formula & space group & case & method & isomer shift against CaSnO3 or SnO2 (Sn) [mm/s] & quadrupole splitting (Sn) [mm/s] & field gradient Vzz (Sn) [×10²¹ V/m²] & field gradient's asymmetry (Sn) \\
\hline
Sn$_2$Rb$_2$CsF$_7$ & C2/m, #12 & 119Sn Mössbauer spectrum & r²SCAN & 3.19 & 2.01 & -24.2 & 0.07 \\
Sn$_2$In$_3$Ag & Cmmm, #65 & 119Sn Mössbauer spectrum & r²SCAN & 2.72 & 0.45 & -5.43 & 0.08 \\
Sn$_3$PdIr$_2$Sc$_3$ & P$\bar{6}$2m, #189 & 119Sn Mössbauer spectrum & r²SCAN & 1.61 & -1.23 & 13.6 & 0.75 \\
SnCeLi$_2$Br$_8$ & P$\bar{1}$, #2 & 119Sn Mössbauer spectrum & r2SCAN+rVV10 & 4.04 & 0.62 & -6.83 & 0.80 \\
SnGaIn$_2$ & P4/mmm, #123 & 119Sn Mössbauer spectrum & r²SCAN & 2.80 & -0.39 & 4.66 & 0.00 \\
Cs3PaSn2Te6 & C2/m & 119Sn Mössbauer spectrum & r2SCAN+rVV10 & 3.66 & 0.14 & -1.69 & 0.23 \\
Cu2SnSe2S & Cmc21 & 119Sn Mössbauer spectrum & r²SCAN & 1.96 & 1.06 & -11.9 & 0.68 \\
W$_3$SnRb$_2$O$_{12}$ & C2, #5 & 119Sn Mössbauer spectrum & r²SCAN & -0.03 & 0.13 & -1.42 & 0.72 \\